Relaxed structures from a DFT study of the As vacancy at the Ga core of the Frank partial of vacancy type in GaAs (F-43m)

They can include metastable forms and reference structures, such as a clean host or a free molecule. Learned potentials proposed many of the starting structures, and made any amorphous part.

The defect in the dipole's cell (As307Ga308, charge -2, net moment 1 μB), relaxed in r2SCAN:
615
Lattice="21.3215 -21.2769 -1.8854 20.0624 21.2769 1.9412 0 0 16.0337" pbc="T T T"
As 32.986 -7.333 -0.054
Ga 26.272 -11.034 0.031
As 26.265 -8.578 0.039
Ga 28.51 -7.603 0.004
Ga 7.857 -6.644 0.043
Ga 35.229 -6.196 0.024
Ga 24.013 -4.515 0.047
As 7.909 -4.172 0.031
Ga 30.673 -4.19 0.015
As 35.294 -3.671 0.008
Ga 10.27 -3.614 -0.033
Ga 3.353 -2.956 0.03
As 3.503 -0.469 0.043
As 19.113 -18.333 0.096
Ga 21.493 -17.574 0.097
As 21.577 -15.111 0.074
Ga 23.932 -14.332 0.062
Ga 16.932 -14.099 0.078
As 23.954 -11.87 0.052
As 16.988 -11.632 0.071
Ga 19.334 -10.941 0.065
Ga 12.418 -10.403 0.078
As 19.367 -8.49 0.063
As 12.434 -7.947 0.089
Ga 21.691 -7.742 0.054
Ga 14.802 -7.384 0.059
As 21.709 -5.298 0.053
As 28.461 -5.176 0.067
As 14.837 -4.951 0.059
Ga 17.183 -4.318 0.064
Ga 37.645 -2.838 0.065
As 24.156 -2.089 0.056
As 17.241 -1.899 0.083
Ga 26.478 -1.257 0.067
Ga 19.562 -1.171 0.058
Ga 12.695 -0.586 0.092
As 37.748 -0.338 0.054
Ga 14.949 2.133 0.213
As 12.594 1.746 0.865
Ga 9.466 7.6 1.781
Ga 31.851 0.898 1.933
As 7.356 6.195 1.936
As 14.083 7.68 1.92
As 9.517 10.06 1.858
As 16.296 11.044 1.947
Ga 11.644 11.44 1.876
Ga 27.456 -14.28 2.034
As 27.467 -11.78 2.039
Ga 29.68 -10.605 2.005
As 29.753 -8.145 2.024
Ga 25.128 -7.765 2.048
Ga 31.898 -6.762 2.038
As 4.505 -3.839 2.031
Ga 6.891 -3.165 2.033
Ga 34.086 -2.91 2.02
Ga 22.989 -1.258 2.038
As 7.175 -0.649 2.022
As 34.102 -0.295 2.022
Ga 4.816 0.322 2.021
As 22.999 1.172 2.041
Ga 25.327 1.92 2.028
As 4.968 2.824 2.01
As 32.146 3.421 1.998
Ga 7.374 3.62 2.016
Ga 34.521 4.027 2.027
As 25.313 4.334 2.02
As 18.536 4.53 2.039
Ga 27.669 4.876 2.001
Ga 20.83 5.3 2.02
As 34.637 6.518 2.016
As 27.727 7.323 1.999
As 20.843 7.741 1.989
Ga 30.097 7.857 2.013
Ga 23.162 8.469 1.992
Ga 16.331 8.602 1.96
As 30.114 10.317 2.002
As 23.183 10.915 1.979
Ga 25.526 11.587 1.985
Ga 18.604 11.874 1.962
As 25.557 14.041 1.976
As 18.628 14.331 1.952
Ga 20.97 15.106 1.965
As 21.046 17.567 1.958
As 22.682 -18.403 2.104
Ga 17.929 -17.489 2.095
As 25.115 -15.142 2.067
As 18.052 -15.01 2.081
Ga 20.411 -14.275 2.078
As 20.463 -11.812 2.069
As 13.53 -11.341 2.072
Ga 22.799 -11.042 2.058
Ga 15.881 -10.717 2.074
As 22.819 -8.587 2.058
As 15.906 -8.264 2.074
As 8.948 -7.572 2.056
Ga 18.253 -7.617 2.067
Ga 11.296 -6.963 2.063
As 25.123 -5.321 2.056
As 18.281 -5.18 2.069
As 11.314 -4.478 2.068
Ga 20.597 -4.448 2.057
Ga 27.373 -4.373 2.101
As 31.889 -4.232 2.099
Ga 13.722 -4.108 2.064
As 20.674 -2.012 2.056
As 27.644 -1.971 2.138
As 13.694 -1.712 2.07
Ga 16.071 -1.065 2.072
Ga 38.968 0.461 2.055
As 16.251 1.328 2.087
Ga 18.523 2.099 2.055
Ga 13.989 5.286 2.125
As 11.565 4.766 2.535
As 12.741 1.51 3.382
As 10.841 6.906 3.657
Ga 29.494 -1.697 3.903
Ga 12.877 8.327 3.89
As 12.856 10.766 3.89
Ga 15.107 11.805 3.94
As 15.118 14.282 3.917
Ga 17.448 15.14 3.95
Ga 26.267 -11.035 4.045
As 26.272 -8.58 4.049
As 12.432 -7.939 4.044
Ga 28.511 -7.589 4.03
As 33.072 -7.454 4.04
As 35.285 -3.722 4.043
Ga 3.356 -2.961 4.029
Ga 19.533 -1.161 4.043
As 3.509 -0.476 4.001
Ga 1.171 0.399 3.998
As 30.542 0.473 4.005
Ga 35.357 0.512 4.033
Ga 21.864 2.014 4.041
Ga 15.038 2.126 4.024
As 8.553 2.62 4.044
As 35.613 3.046 4.032
Ga 3.748 3.658 3.996
As 28.728 4.073 4.045
Ga 31.118 4.428 4.024
As 21.915 4.45 4.033
Ga 24.23 5.176 4.035
Ga 17.432 5.356 4.043
As 31.2 6.903 4.014
Ga 33.557 7.472 4.022
As 24.27 7.61 3.998
As 17.433 7.79 3.984
Ga 26.614 8.248 3.982
Ga 19.734 8.587 3.995
As 26.637 10.689 3.985
As 19.742 11.037 3.973
Ga 29.008 11.241 4.003
Ga 22.071 11.792 3.981
As 22.115 14.25 3.971
Ga 24.469 14.961 3.982
As 17.514 17.608 3.952
Ga 19.877 18.401 3.961
As 19.984 20.879 3.953
As 19.105 -18.34 4.102
Ga 21.489 -17.58 4.106
As 21.574 -15.116 4.085
Ga 23.93 -14.337 4.075
Ga 16.926 -14.111 4.083
As 23.951 -11.874 4.063
As 16.983 -11.644 4.075
Ga 19.327 -10.95 4.073
Ga 12.42 -10.396 4.059
As 19.358 -8.501 4.071
Ga 21.68 -7.755 4.063
Ga 14.795 -7.369 4.083
Ga 7.849 -6.638 4.059
Ga 35.273 -6.244 4.051
As 21.683 -5.314 4.064
As 28.506 -5.201 4.062
As 14.823 -4.931 4.091
Ga 23.981 -4.539 4.059
Ga 17.172 -4.318 4.073
As 7.895 -4.164 4.062
Ga 30.535 -3.842 4.088
Ga 37.642 -2.843 4.062
As 24.025 -2.111 4.078
As 17.221 -1.897 4.059
Ga 26.304 -1.3 4.064
Ga 12.701 -0.776 4.131
As 37.718 -0.346 4.053
Ga 8.247 0.118 4.147
As 26.377 1.099 4.058
As 19.556 1.271 4.086
As 15.166 4.521 4.084
Ga 10.262 -3.639 4.175
Ga 11.027 3.107 4.247
As 10.348 -1.219 4.814
Ga 28.605 1.77 4.796
Ga 9.556 7.344 5.785
As 9.592 9.888 5.824
As 7.347 6.154 5.899
As 13.978 7.556 5.925
Ga 11.679 11.331 5.92
Ga 27.491 -14.304 6.047
As 27.484 -11.801 6.035
Ga 29.716 -10.666 5.955
As 29.777 -8.197 6.001
Ga 31.888 -6.765 6.036
Ga 27.399 -4.359 6.046
As 31.905 -4.263 6.047
As 4.47 -3.855 6.041
As 27.719 -1.942 6.047
As 34.131 -0.338 6.049
Ga 4.67 0.342 6.029
Ga 31.908 0.828 6.041
Ga 25.22 1.896 6.039
As 4.954 2.825 5.999
As 32.144 3.378 6.031
Ga 7.376 3.608 6.017
Ga 34.511 4.005 6.035
As 25.335 4.327 6.028
Ga 27.67 5.027 6.025
Ga 20.813 5.289 6.042
As 34.634 6.499 6.026
As 27.707 7.43 6.012
As 20.853 7.734 5.998
Ga 30.102 7.852 6.015
Ga 16.24 8.535 5.975
Ga 23.17 8.47 6.003
As 30.121 10.316 6.007
As 23.183 10.914 5.989
As 16.266 10.999 5.951
Ga 25.529 11.569 5.996
Ga 18.581 11.849 5.971
As 25.556 14.027 5.99
As 18.616 14.312 5.957
Ga 20.961 15.094 5.97
As 21.048 17.558 5.964
As 22.694 -18.402 6.112
Ga 17.927 -17.488 6.101
As 25.134 -15.143 6.074
As 18.05 -15.008 6.089
Ga 20.409 -14.273 6.086
As 20.464 -11.81 6.077
As 13.518 -11.322 6.076
Ga 22.8 -11.037 6.066
Ga 15.877 -10.733 6.078
As 22.826 -8.581 6.063
As 15.902 -8.287 6.075
Ga 25.137 -7.752 6.051
As 8.962 -7.579 6.059
Ga 18.244 -7.626 6.074
Ga 11.345 -7.091 6.076
As 25.137 -5.307 6.054
As 18.263 -5.192 6.076
As 11.401 -4.662 6.083
Ga 20.575 -4.457 6.065
Ga 13.735 -4.005 6.099
Ga 6.834 -3.166 6.064
Ga 34.082 -2.941 6.054
As 20.594 -2.023 6.066
As 13.846 -1.559 6.14
Ga 22.892 -1.259 6.053
Ga 16.194 -1.021 6.087
As 6.925 -0.634 6.083
Ga 38.962 0.454 6.059
As 22.929 1.168 6.05
As 16.05 1.384 6.133
Ga 18.388 2.116 6.079
As 18.506 4.544 6.07
Ga 13.891 5.104 6.066
As 12.108 3.45 6.38
As 10.378 -1.183 7.342
Ga 28.604 1.771 7.278
As 10.7 6.878 7.844
Ga 12.824 8.221 7.935
As 12.865 10.68 7.933
As 15.134 14.258 7.95
Ga 26.281 -11.034 8.043
As 26.282 -8.581 8.045
Ga 28.537 -7.622 8.017
As 33.067 -7.443 8.045
As 28.521 -5.223 8.013
Ga 23.978 -4.537 8.047
As 7.91 -4.172 8.048
Ga 30.538 -3.846 8.009
Ga 10.272 -3.614 7.984
Ga 3.355 -2.957 8.045
As 24.021 -2.109 8.029
Ga 26.298 -1.295 8.02
Ga 8.333 0.215 7.962
Ga 1.169 0.401 8.032
As 26.377 1.103 8.021
As 8.587 2.828 8.044
As 35.613 3.043 8.04
Ga 3.768 3.658 8.003
As 28.727 4.079 8.011
As 21.923 4.448 8.044
Ga 31.118 4.428 8.034
Ga 24.235 5.175 8.023
As 31.199 6.903 8.022
Ga 33.552 7.485 8.022
As 24.268 7.609 8.015
As 17.435 7.795 7.981
Ga 26.612 8.245 8.038
Ga 19.736 8.585 7.992
As 26.634 10.685 8.013
As 19.738 11.034 7.98
Ga 29.002 11.239 8.006
Ga 15.103 11.773 7.955
Ga 22.066 11.786 7.99
As 22.102 14.243 7.98
Ga 24.454 14.949 7.987
Ga 17.457 15.134 7.962
As 17.509 17.606 7.955
Ga 19.88 18.405 7.964
As 20.001 20.884 7.956
As 19.113 -18.333 8.103
Ga 21.494 -17.573 8.107
As 21.58 -15.11 8.087
Ga 23.936 -14.331 8.075
Ga 16.93 -14.103 8.092
As 23.961 -11.87 8.065
As 16.984 -11.636 8.085
Ga 19.329 -10.946 8.079
Ga 12.416 -10.405 8.093
As 19.357 -8.498 8.076
As 12.432 -7.948 8.105
Ga 21.679 -7.752 8.064
Ga 14.798 -7.386 8.075
Ga 7.857 -6.644 8.059
Ga 35.271 -6.243 8.072
As 21.68 -5.311 8.065
As 14.832 -4.954 8.078
Ga 17.177 -4.32 8.085
As 35.285 -3.721 8.072
Ga 37.643 -2.844 8.072
As 17.222 -1.9 8.111
Ga 19.535 -1.166 8.096
Ga 12.698 -0.587 8.112
As 3.504 -0.471 8.057
As 37.72 -0.347 8.066
As 30.539 0.472 8.074
Ga 35.358 0.509 8.066
As 19.563 1.265 8.057
Ga 21.868 2.012 8.063
As 15.101 4.546 8.117
Ga 17.383 5.362 8.079
Ga 29.493 -1.701 8.17
Ga 14.95 2.138 8.233
Ga 10.732 4.371 8.159
As 12.595 1.745 8.887
Ga 9.471 7.582 9.809
As 27.643 -1.972 9.937
As 9.525 10.038 9.896
Ga 11.676 11.351 9.929
Ga 29.678 -10.604 10.036
Ga 25.13 -7.763 10.045
As 25.126 -5.32 10.044
Ga 27.376 -4.374 9.967
As 31.892 -4.236 10.003
As 4.505 -3.838 10.049
As 7.174 -0.65 10.039
Ga 4.816 0.321 10.036
As 4.969 2.824 10.026
Ga 7.375 3.617 10.033
Ga 34.519 4.024 10.037
As 25.313 4.334 10.042
Ga 20.828 5.301 10.047
As 7.357 6.191 9.956
As 34.635 6.515 10.025
As 27.727 7.322 10.027
As 14.076 7.686 9.952
As 20.841 7.742 10.01
Ga 30.097 7.856 10.018
Ga 23.161 8.469 10.017
Ga 16.327 8.603 9.983
As 30.113 10.315 10.012
As 23.182 10.915 10
As 16.291 11.045 9.974
Ga 25.525 11.587 10.007
Ga 18.602 11.872 9.982
As 25.557 14.04 9.995
As 18.625 14.328 9.976
Ga 20.968 15.103 9.984
As 21.049 17.564 9.973
As 22.681 -18.4 10.118
Ga 17.951 -17.468 10.105
As 25.115 -15.141 10.083
As 18.065 -14.992 10.096
Ga 20.421 -14.265 10.092
Ga 27.456 -14.28 10.052
As 20.469 -11.804 10.082
As 27.466 -11.78 10.056
As 13.537 -11.331 10.086
Ga 22.803 -11.038 10.07
Ga 15.888 -10.709 10.089
As 22.822 -8.583 10.064
As 15.909 -8.258 10.09
As 29.751 -8.144 10.051
As 8.949 -7.572 10.071
Ga 18.256 -7.613 10.083
Ga 11.297 -6.963 10.08
Ga 31.899 -6.765 10.053
As 18.282 -5.177 10.088
As 11.315 -4.478 10.086
Ga 20.599 -4.446 10.078
Ga 13.722 -4.108 10.085
Ga 6.891 -3.165 10.05
Ga 34.087 -2.913 10.091
As 20.674 -2.011 10.082
As 13.696 -1.712 10.094
Ga 22.989 -1.258 10.072
Ga 16.072 -1.063 10.104
As 34.102 -0.298 10.076
Ga 38.969 0.461 10.064
Ga 31.848 0.893 10.147
As 22.999 1.173 10.063
As 16.25 1.33 10.109
Ga 25.328 1.92 10.053
Ga 18.523 2.1 10.084
As 32.145 3.417 10.063
As 18.533 4.532 10.061
Ga 27.67 4.875 10.056
Ga 13.987 5.29 10.148
As 11.565 4.763 10.552
As 12.74 1.509 11.403
As 10.843 6.901 11.689
Ga 12.874 8.323 11.935
Ga 28.485 -7.567 12.044
As 28.453 -5.148 12.009
Ga 3.353 -2.959 12.044
Ga 26.481 -1.265 12.016
As 3.508 -0.474 12.015
Ga 1.171 0.402 12.011
Ga 35.417 0.573 12.048
Ga 15.037 2.128 12.045
As 35.642 3.092 12.036
Ga 3.747 3.659 12.012
Ga 31.134 4.489 12.047
As 31.204 6.945 12.027
Ga 33.568 7.485 12.034
As 24.274 7.603 12.019
As 17.431 7.792 12.005
Ga 26.619 8.242 12.012
Ga 19.732 8.589 12.016
As 26.638 10.685 12.006
As 12.858 10.762 11.966
As 19.741 11.039 11.993
Ga 29.007 11.242 12.016
Ga 15.108 11.804 11.977
Ga 22.071 11.793 12.001
As 15.119 14.282 11.984
As 22.115 14.251 11.99
Ga 24.469 14.963 12
Ga 17.448 15.141 11.978
As 17.515 17.609 11.961
Ga 19.877 18.403 11.97
As 19.985 20.881 11.961
As 19.112 -18.328 12.119
Ga 21.493 -17.576 12.123
As 21.576 -15.111 12.101
Ga 23.93 -14.335 12.091
Ga 16.952 -14.081 12.099
As 23.947 -11.871 12.077
As 17 -11.619 12.091
Ga 26.26 -11.032 12.059
Ga 19.344 -10.932 12.088
Ga 12.424 -10.393 12.076
As 26.256 -8.574 12.054
As 19.373 -8.484 12.085
As 12.436 -7.936 12.061
Ga 21.697 -7.739 12.073
Ga 14.801 -7.365 12.101
As 32.994 -7.356 12.136
Ga 7.85 -6.64 12.076
Ga 35.231 -6.201 12.098
As 21.714 -5.297 12.076
As 14.829 -4.927 12.111
Ga 24.019 -4.516 12.058
Ga 17.18 -4.315 12.094
As 7.894 -4.164 12.08
Ga 30.677 -4.197 12.089
As 35.293 -3.674 12.109
Ga 37.643 -2.838 12.07
As 24.158 -2.09 12.051
As 17.241 -1.895 12.086
Ga 19.562 -1.164 12.081
As 37.746 -0.338 12.065
As 26.448 1.121 12.057
As 19.568 1.269 12.111
Ga 21.879 2.007 12.071
As 8.552 2.621 12.062
As 28.771 4.016 12.063
As 21.92 4.445 12.055
As 15.163 4.523 12.105
Ga 24.237 5.166 12.062
Ga 17.429 5.358 12.064
Ga 10.261 -3.639 12.192
Ga 12.699 -0.778 12.151
Ga 8.245 0.119 12.164
As 30.603 0.226 12.183
Ga 11.025 3.107 12.265
As 10.345 -1.219 12.831
Ga 28.716 1.687 12.811
Ga 9.548 7.364 13.809
As 7.343 6.159 13.92
As 9.582 9.909 13.861
Ga 29.655 -10.658 13.97
As 29.73 -8.196 14.017
Ga 31.622 -6.484 14.041
Ga 4.667 0.343 14.046
As 4.95 2.827 14.016
As 32.197 3.516 14.047
Ga 7.373 3.612 14.034
As 25.357 4.306 14.044
Ga 27.704 4.975 14.041
As 34.664 6.544 14.043
As 27.717 7.393 14.028
As 13.982 7.552 13.958
As 20.856 7.733 14.015
Ga 30.1 7.872 14.032
Ga 16.242 8.536 13.998
Ga 23.172 8.468 14.02
As 30.121 10.329 14.024
As 23.185 10.913 14.006
As 16.27 10.999 13.979
Ga 11.648 11.409 13.97
Ga 25.53 11.57 14.013
Ga 18.582 11.853 13.992
As 25.556 14.029 14.007
As 18.618 14.316 13.982
Ga 20.962 15.098 13.988
As 21.045 17.562 13.978
As 22.688 -18.404 14.132
Ga 17.95 -17.466 14.125
As 25.121 -15.152 14.093
As 18.063 -14.99 14.108
Ga 20.418 -14.263 14.104
Ga 27.473 -14.314 14.065
As 20.468 -11.802 14.094
As 27.453 -11.819 14.054
As 13.528 -11.308 14.095
Ga 22.801 -11.034 14.084
Ga 15.888 -10.72 14.097
As 22.822 -8.579 14.081
As 15.915 -8.275 14.093
Ga 25.13 -7.761 14.068
As 8.963 -7.578 14.078
Ga 18.259 -7.615 14.091
Ga 11.347 -7.091 14.094
As 25.137 -5.317 14.07
As 18.287 -5.181 14.093
As 11.401 -4.661 14.1
Ga 20.605 -4.449 14.082
Ga 27.398 -4.392 14.062
Ga 13.736 -4.004 14.116
As 4.468 -3.852 14.058
Ga 31.791 -3.48 14.07
Ga 6.832 -3.166 14.081
Ga 34.077 -2.713 14.072
As 20.686 -2.017 14.084
As 27.636 -1.988 14.062
Ga 30.121 -1.573 14.065
Ga 23.023 -1.274 14.071
Ga 16.196 -1.022 14.103
As 6.923 -0.633 14.1
As 34.227 -0.169 14.066
Ga 38.98 0.465 14.076
Ga 32.001 1.027 14.057
As 22.973 1.157 14.067
As 16.053 1.382 14.149
Ga 25.275 1.868 14.055
Ga 18.392 2.114 14.096
Ga 34.566 4.062 14.052
As 18.507 4.542 14.086
Ga 13.89 5.103 14.09
Ga 20.814 5.288 14.058
As 13.847 -1.559 14.157
As 12.103 3.454 14.399
Ga 28.715 1.693 15.297
As 10.376 -1.183 15.358
As 30.603 0.237 15.933
As 10.698 6.885 15.86
Ga 8.332 0.216 15.979
Ga 3.761 3.653 16.022
As 28.77 4.026 16.026
Ga 31.135 4.492 16.044
Ga 24.242 5.165 16.028
As 31.204 6.948 16.042
Ga 33.565 7.5 16.043
As 24.273 7.602 16.027
As 17.441 7.791 15.997
Ga 12.816 8.241 15.953
Ga 26.618 8.238 16.041
Ga 19.739 8.586 16.007
As 12.855 10.706 15.951
As 26.636 10.681 16.025
As 19.742 11.035 15.996
Ga 29.003 11.24 16.027
Ga 15.097 11.788 15.973
Ga 22.069 11.789 16.005
As 22.105 14.245 15.996
As 15.124 14.271 15.968
Ga 24.455 14.952 16.004
Ga 17.449 15.145 15.98
As 17.507 17.616 15.972
Ga 19.877 18.406 15.981
As 20.01 20.885 15.972
Ga 1.167 0.4 16.053
Ga 35.418 0.572 16.084
As 26.448 1.127 16.055
As 19.574 1.262 16.066
Ga 21.883 2.004 16.066
As 8.584 2.832 16.061
As 35.643 3.09 16.069
As 21.929 4.442 16.054
As 15.104 4.538 16.132
Ga 17.385 5.36 16.094
Ga 10.727 4.379 16.175
